## PbSnSSe [R3m]
GGA-PBEsol results
E_f: -0.5 eV per atom

## Nd2Ni3Si2 [P21/c]
GGA-PBE results
E_f: -0.7 eV per atom

## ordered Ge0.5Si2.5N4 [R-3m]
r²SCAN results
E_f: -0.9 eV per atom

## ScInO3 [Cc]
MACE-MPA-0 (machine-learned potential) results
E_f: -2.6 eV per atom

## Li4WO4 [I4/m]
GGA-PBE results
E_f: -2.0 eV per atom

## Tb4SmMn2Bi [I4/mcm]
GGA-PBE results
E_f: -0.1 eV per atom

## TiWO5 [Amm2]
GGA-PBE results
remark: doubtful: it includes the strain energy of another functional's geometry
E_f: -2.4 eV per atom

## Zr3NbO8 [Amm2]
SevenNet-l3i5 (machine-learned potential) results
E_f: -3.0 eV per atom

## ordered Hf0.5Ti0.5N [C2/m]
r²SCAN results
E_f: -1.9 eV per atom

## Cs2Pb2Cl3Br3 [P-4m2]
GGA-PBE results
E_f: -1.5 eV per atom

## CsBr2F [P4/mmm]
PET-MAD-S 1.6 (machine-learned potential) results
E_f: -1.6 eV per atom

## Sr3BiNiO6 [C2/c]
PBE+U results
E_f: -2.2 eV per atom